Simulation summary

* cubic O7 Pm2 Zr2 in #227, ion: Cu, by: interstitial, directions: 1: a search for hops corrected in HSE06 (with a learned potential, which alone relaxed some or all structures) HSE06 migration barrier of interstitial Cu along the lowest-energy path 1.48 eV
* Ga5IrSi3O15 in P-1: HSE06 with spin-orbit coupling where it matters, over all directions conduction-band effective mass 0.40 m₀
* triclinic Ac1 Ba16 F1 O47 Sn15 in #1: B3LYP ΔHf -2.33 eV/atom
* La2NiGaO6 in C2/m: r²SCAN+U site magnetic moment (max.) 1.06 Bohr magnetons, volume magnetization μ0M 0.10 T, energy by which FM order is favored over the best competing order 10 meV per magnetic atom
* CsSbO2 in C2/c, Sn on Sb's site: the study of a defect (r²SCAN+rVV10, against HSE06's band edges) E_form (mid-gap Fermi level, growth conditions favoring the defect) 0.93 eV
* hexagonal beryllium telluride in #186: G0W0 from r²SCAN (with r²SCAN's spin-orbit coupling added) smallest direct bandgap in single-shot GW (G₀W₀) with spin–orbit effects 3.91 eV, theoretical ΔEg (direct minus fundamental, SOC-corrected G0W0) 0.77 eV
* hexagonal Ag1 As1 Ba2 Se1 in #194: r²SCAN+rVV10 modulus of rigidity 29 GPa, modulus of elasticity in tension 73 GPa
* skutterudite Rh₂Ge₃Se₃: HSE06 theoretical Eg 0.97 eV
* RbInO2 in R-3m: r2SCAN ΔHf -1.74 eV/atom
* monoclinic Cu2 Te3 in #12: rev-vdW-DF2 ρ_calc 7.29 g/cm³, decomposition energy (negative if stable) 30 meV/atom, DOS(EF) 0.41 per eV per atom
* monoclinic As6 O1 Se2 Sn9 in #8: r2SCAN ΔHf -0.20 eV/atom
* orthorhombic strontium zinc oxide in #62: r2SCAN modulus of rigidity 55 GPa, modulus of elasticity in tension 139 GPa
* monoclinic Cl5 Pb2 Tl1 in #14: r²SCAN+rVV10 ΔHf -1.42 eV/atom
* (001)-oriented triclinic Ca1 O8 Ti4 surface in #2: r²SCAN+U+rVV10 ionization potential 1.88 eV
* AsTeSe in C2/m, (20-1) surface: RPBE RPBE ΔE_ads(*H) 0.64 eV
* orthorhombic Ba3 Bi1 Li3 Lu2 O9 in #20: r2SCAN ρ_calc 7.17 g/cm³, decomposition energy (negative if stable) 37 meV/atom, cohesive energy (E_coh) 5.33 eV/atom
* Hg3Al2C in P63/mmc, (0001) surface: r2SCAN surface energy 0.60 J/m²
* NaLiSc2Te4 in P-3m1, (0001) surface: r²SCAN+rVV10 surface energy 0.47 J/m²
* TaVMo4 in Cmmm: r2SCAN magnetic moment 0.00 μB per atom
* NaNi2CoO4 in Cmmm: r²SCAN+U+rVV10 modulus of rigidity 117 GPa, modulus of elasticity in tension 292 GPa
* Tb6ThSe8 in Cmmm: r2SCAN ρ_calc 7.87 g/cm³, decomposition energy (negative if stable) 29 meV/atom, DOS(EF) 0.46 per eV per atom
* beta-iron(II) molybdate: r²SCAN+U+rVV10 ρ_calc 4.39 g/cm³, decomposition energy (negative if stable) 40 meV/atom [experimental value: density = 4.368 g/cm³ (β (MnMoO4 type, monoclinic), X-ray density)]
* cubic Ca3 F3 N1 in #221: r2SCAN bulk modulus 82 GPa
* BaHgTe2 in Pa-3: r²SCAN+rVV10 bulk modulus 19 GPa
* Fe3O2(BO3) in P2/m: r²SCAN+U ΔHf -1.91 eV/atom
* (100)-oriented rock-salt lanthanum arsenide surface in #225: r²SCAN+rVV10 surface energy 0.77 J/m²
* Ba7Ta8O24 in P-3m1: r2SCAN ΔHf -3.13 eV/atom
* hexagonal Hf1 Li2 N2 in #194: PBEsol ΔHf -1.10 eV/atom
* (0001)-oriented hexagonal Al1 N3 Sr3 surface in #176: the study of adsorption in HSE06 (starting from r²SCAN+rVV10's structures) adsorption energy E_ads of S at the HSE06 level -1.12 eV
* (010)-oriented orthorhombic Ag1 F7 Rh2 surface in #74: r2SCAN energy of adsorption of CO using the density functional chosen for this attempt -2.31 eV, adsorbate bond length d(CO) 1.132 Å
* rhombohedral Cu6 F42 Mn1 Sb6 Si1 in #148: r2SCAN modulus of rigidity 13 GPa, modulus of elasticity in tension 29 GPa
* cubic zirconium monosilicide in #198: r2SCAN theoretical Eg 0.00 eV [experimental value: ZrSi (phase not stated): band gap = 0 eV (metallic, no gap)]